According to r²SCAN, triclinic Cu4P4As3N5 in P1, No. 1 (remark: doubtful: the cell and its end members may not have kept one structure) has an energy of mixing from CuPN2 and CuPAs2 in the I-42d structure of 202.5 meV/atom.